Ca2Sn4Se3S3 (P2/c), 2 + 2 superlattice by DFT-HSE06 → average distance from Se to its 6 nearest neighbors 2.990 Å, average distance from S to its 6 nearest neighbors 2.927 Å
Cu3FeS4 (P-43m) by SevenNet-l3i5 (machine-learned potential) → isotropic Poisson ratio (VRH) 0.348, polycrystalline longitudinal elastic wave velocity v_l 3.471 km s⁻¹, transverse wave speed c_T in a polycrystalline solid 1.676 km s⁻¹, Debye temperature from elastic constants 209.5 K
MgIrRuCoC (Pmmm), 1 + 1 superlattice by DFT-PBEsol → volumetric mass density 10.63 g/cc, mean distance to the closest neighbouring atom 2.104 Å, cell length a 3.752 Å, unit cell dimension b 4.007 Å, lattice constant c 4.037 Å, average distance from Ru to its 2 nearest neighbors 2.019 Å
HfPd (P4/nmm) by DFT-HSE06 (remark: doubtful: the average over energy may be far from the value at the Fermi level itself, and can even change the other way) → density of states within about 0.4 eV of the Fermi energy 0.653 states/eV per atom
NbNi3 (P6_3/mmc) by SevenNet-l3i5 (machine-learned potential) → E_f -0.28 eV atom⁻¹; vs measured: NbNi3 (δ): formation enthalpy -130 kJ/mol
ordered Hf0.5Zr0.5CuGa (P-3m1), 1/1 superlattice by r2SCAN+SOC → E_f -0.46 eV atom⁻¹
Cr2Co (Fd-3m) by LDA+SOC → density of states within about 0.4 eV of the Fermi energy 1.129 states/eV per atom
BaPb2 (P-3m1) by DFT-r2SCAN → B_0 33 GPa
PtAlIn (P4/nmm), 1 + 1 superlattice by WC → E_f -0.68 eV atom⁻¹
B8 aluminum monophosphide by LAK → density of states within about 0.4 eV of the Fermi energy 0.118 states/eV per atom
ScSe2 (P4/nmm) by DFT-HSE06 → calculated energy gap 0.00 eV
Ba2AuAs (Fm-3m) by DFT-r2SCAN → volume per atom 31.7 Å^3/atom
KInO2 (P6_3/mmc) by DFT (LDA) → E_f -1.90 eV atom⁻¹
ordered Zn0.5Cd0.5SbP (Pm), 2/2 superlattice by DFT-HSE06 → density of states within about 0.4 eV of the Fermi energy 0.283 states/eV per atom
Co2Cu2NiAg (Cm), 2/2 superlattice by PET-OMat-S (machine-learned potential) → G_H 57.60 GPa, modulus of elasticity (Hill average) 153.2 GPa, isotropic Poisson ratio (VRH) 0.329, polycrystalline longitudinal elastic wave velocity v_l 4.950 km s⁻¹, transverse wave speed c_T in a polycrystalline solid 2.497 km s⁻¹, Debye temperature from elastic constants 360.8 K
LaYPt4Ga4 (P4mm), 1/1 superlattice by DFT-PBEsol → volume per atom 18.5 Å^3/atom
Ca2CuZn4Ge3 (P-4m2) by PET-OMAD-S (machine-learned potential) → volume per atom 17.8 Å^3/atom
HfPdNiAl (F-43m) by DFT-PBEsol → density of states within about 0.4 eV of the Fermi energy 0.612 states/eV per atom
Ni2AsSe2, atomically thin sheet by rev-vdW-DF2 → density of states within about 0.2 eV of the Fermi energy 0.541 states/eV per atom
Ti3Sn (Pm-3m) by TM → density of states within about 0.4 eV of the Fermi energy 1.464 states/eV per atom
SmCoGe (P4/nmm) by N12 → magnetization M 1.99 μ_B/atom
Zr4Co3Ga (P4/mmm) by PBEsol+DMFT → largest screened d-shell local moment in the paramagnetic phase 0.551 μ_B, maximum instantaneous local moment of a d shell 1.508 μ_B, m*/m_band 1.617
V2FeRu (P4/mmm), 1/1 superlattice by DFT-PBEsol → density of states within about 0.4 eV of the Fermi energy 1.228 states/eV per atom, spin polarization near the Fermi level 34.45 %, largest single-site spin moment (m_max) 1.468 μ_B
Hg2Mg4S2Te3Se (Cm) by optB88-vdW (remark: doubtful: it includes the strain energy of another functional's geometry) → E_f -0.90 eV atom⁻¹
Fe3Pd2Pt2Ni (I4mm), 1/1 superlattice by DFT-PBEsol → volume per atom 13.2 Å^3/atom
KNaYb2Se4 (P-3m1), 2 + 2 superlattice by DFT-PBEsol → volume per atom 25.8 Å^3/atom
ZrTiO4 (I-4m2), 1 + 1 superlattice by DFT-PBEsol → volume per atom 12.8 Å^3/atom
Ni2PdPtSi2 (P2_1/m), 2/2 superlattice by PET-OMat-S (machine-learned potential) → volume per atom 12.9 Å^3/atom
Ta2WTi (P4/mmm) by DFT-HSE06 → E_f 0.02 eV atom⁻¹
Gd2B3C2 (Cmmm) by rev-vdW-DF2+U → magnetization M 2.05 μ_B/atom
NiPtAl4 (P4/mmm), 1 + 1 superlattice by SCAN+rVV10 → E_f -0.82 eV atom⁻¹
KNaPo (P4/nmm) by DFT-HSE06 → E_f -1.00 eV atom⁻¹